compound	symmetry	case	theory	remark	result
bare Si(100) p(2x2) slab with tilted dimers	-	one impact of a neutral 50 eV Xe atom, incident along the normal, aimed at a point 0.1 Å from the highest Si atom, on a line that passes 0.10 Å from Si at the top and 1.82 Å from Si 1.4 Å below the top, slab at 0 K	PBEsol on r2SCAN geometries	not checked against measurements; the slab is thin for this impact; not converged with the k-mesh; one trajectory, not a mean	lasting energy change of the relaxed slab holding the Xe and whatever left it, at rest, relative to the untouched slab and the free projectile 12.21 eV
gaseous GeH3(NEtMe)	-	name: (ethylmethylamino)germane	binary-encounter-Bethe (BEB) theory on G0W0 levels//ωB97X-D3(BJ)	not checked against measurements	total electron-impact ionization cross section Q_ion(10 eV) 0.234 Å²; total electron-impact ionization cross section Q_ion(12 eV) 0.597 Å²; total electron-impact ionization cross section Q_ion(15 eV) 2.32 Å²; total electron-impact ionization cross section Q_ion(20 eV) 6.07 Å²; total electron-impact ionization cross section Q_ion(30 eV) 11.4 Å²; total electron-impact ionization cross section Q_ion(50 eV) 15.5 Å²
an O vacancy with added H near the interface of monoclinic HfO2(001) on amorphous SiO2	-	0.2 Å into the monoclinic HfO2 from interface 1	HSE06	one site in one model; the passivant doesn't stay bonded at the defect; its depth differs with its charge	total spin moment in charge state +2 1 Bohr magnetons; closest-neighbor bond length of the H atom, to O, charge state +2 0.965 Å; IAO atomic charge of H for the defect in charge state +2 0.44 e; maximum Hirshfeld spin moment on a single atom (Hf), charge state +2 0.35 Bohr magnetons
SH/H-terminated Ge(100)-(2×1), one SH and one H per dimer, with the SH groups all on one side of the row	-	etch step (*Ge)2(*GeH)Ge(SH) + HF(g) → (*Ge)2GeF(SH) + *GeH2 (HF breaking the Ge-Ge dimer bond), at a site where one Ge atom starts bonded to S at 2.26, Ge at 2.45, Ge at 2.46, Ge at 2.50 Å, 1.28 nm² cell	RPBE//r2SCAN+rVV10	not checked against measurements	binding energy of the reactant on the surface before reaction (negative if bound) -0.19 eV; reaction energy referenced to the separated reactants 0.19 eV
amorphous HfO2/amorphous In2O3 heterostructure	-	added Al atom (bonded to 4 O at 1.75 to 1.82 Å; 3.3 Å into the amorphous In2O3 from the interface) at Al on In's site with added H (charge +3; 4.1 Å into the amorphous In2O3 from the interface) in a stack	HSE06 ΔSCF	atoms' shifts narrowly missed their lab check; one small model of the interface; includes a wider rearrangement of the stack	Al 2p photoelectron binding energy Eb (from the a-In2O3 valence-band top, scale anchored to one experimental line) 71.29 eV
polar orthorhombic (Pca21) Hf0.5Zr0.5O2 with K on 6.25% of the cation sites and compensating vacancies on 4.69% of the O sites	-	stress-free, one quasi-random Hf15Zr15K2O61 cell, single domain, axis 1 the long one and 3 along the polarization as counted from fluorite	LDA	not checked against measurements; a more distorted form of the stress-free polar phase is lower	elastic stiffness C44 79 GPa; elastic stiffness C55 82 GPa; elastic stiffness C66 106 GPa
an adlayer of CO on Al/Ru-terminated RuAl(110)	-	1.01 nm² cell	rev-vdW-DF2	not checked against measurements; a forced packing, past saturation	average binding energy per adsorbate at 13.8 per nm², with negative meaning bound -1.46 eV; average binding energy per adsorbate at 15.8 per nm², with negative meaning bound -1.09 eV
the gas-phase ligand exchange NbF5 + SiCl(CH3)3 → NbClF4 + SiF(CH3)3	-	-	transition-state theory with Eckart tunneling on ωB97M-V//ωB97X-D3(BJ)	not checked against measurements	log10 of the fraction of collisions leading to reaction at 100 °C (high-pressure limit) -10.6; log10 of the fraction of collisions leading to reaction at 200 °C (high-pressure limit) -9.5; log10 of the fraction of collisions leading to reaction at 300 °C (high-pressure limit) -8.8; log10 of the fraction of collisions leading to reaction at 400 °C (high-pressure limit) -8.2
HZO	#7	fluorine–scandium defect pair (F_{O}–Sc_{Hf}), an ordered alloy, in its lowest form at each charge	DD-r2SCAN	not checked against measurements	Ω_rel for q = -1 with EF at the valence-band maximum 3.3 Å3; relaxation volume at charge -1, Fermi level at the bottom of the conduction band 1.2 Å3
the aqueous cleavage of the Si-N bond of Si(OH)3-NHSiH3 (a cluster model of silicon nitride) by H3PO4	-	4 further explicit waters, etchant at 1 mol/L, associative path	r2SCAN-D4/SMD//B3LYP-D4	this method missed its lab check; the change with temperature is unreliable; ωB97M-V's Si-N barriers are far below those from measured etch rates	log10 of the per-bond transition state theory rate in s⁻¹ at 80 °C in 1 M etchant 5.9; log10 of the per-bond transition state theory rate in s⁻¹ at 160 °C in 1 M etchant 5.3
wurtzite GaN alloyed with Ca and Hf at 8.33% and 8.33% of the cation sites, respectively	-	(0001) film at -2% biaxial strain, one quasi-random Ga40Ca4Hf4N48 cell, uniform polarization reversal through the layered hexagonal structure	HSE06 on r2SCAN+rVV10 geometries	not checked against measurements	switching barrier Eb 542.7 meV per formula unit
HCOOH* decomposition into HCO* and OH* on the Mo(110) surface carrying 2.3 acac groups per nm²	-	1.75 nm² cell, acac: acetylacetonate	harmonic transition-state theory on rev-vdW-DF2	this method missed its lab check on clean surfaces' barriers; the layer has a lower arrangement that the search missed	log10 k_fwd (s⁻¹) at 200 °C 7.0; log10 k_fwd (s⁻¹) at 300 °C 8.1; log10 k_fwd (s⁻¹) at 400 °C 8.8
dissociation of NbCl5(C2H4)⁻ into NbCl4(C2H4)⁻ and Cl in the gas phase	-	-	ωB97M-V//ωB97X-D3(BJ)	not checked against measurements	dissociation energy D_0 3.13 eV
gallium nitride	-	manganese–hydrogen defect pair (Mn_{Ga}–H_{i}), charge 0, spin 5/2, about C3v symmetry	PBEsol on HSE06 geometries	-	N↑ − N↓ summed over all Ga atoms 0.16 electrons; N↑ − N↓ summed over all H atoms 0.14 electrons; N↑ − N↓ summed over all Mn atoms 4.15 electrons; N↑ − N↓ summed over all N atoms 0.56 electrons
hydroxylated wurtzite ZnO(0001), with 5.6 bridging OH per nm²	-	surface O atom (bonded to 2 H and Zn; donating an H bond to Cl, donating an H bond to O; 0.7 Å above the adsorbate-free surface's top heavy atom) beside reacted SiHCl3 (split into Cl2HSi (on O) and Cl (on Zn)), coverage 0.92 per nm²	HSE06 ΔSCF on r2SCAN+rVV10 geometries	its lab check passed, but had no case like this; the slab has an unscreened polarization field; the slab's own field lowers the top's lines by roughly 0.2 eV against the substrate's; other products may be lower	O 1s binding energy (referenced to the vacuum level of the adsorbate-free surface, calibrated to one measured line) 536.31 eV; O 1s BE shift from the substrate signal 3.20 eV
C	Fd-3m	Al on C's site next to S on C's site, in its lowest form at each charge	r2SCAN	-	lowest eigenvalue of the elastic dipole tensor in charge state 0 (positive for lattice expansion) 35.2 eV; median of the three elastic dipole tensor eigenvalues for the defect with charge 0 (positive when the crystal tends to expand) 45.0 eV; maximum eigenvalue of the elastic dipole tensor Pij for q = 0 (positive = expansive) 75.1 eV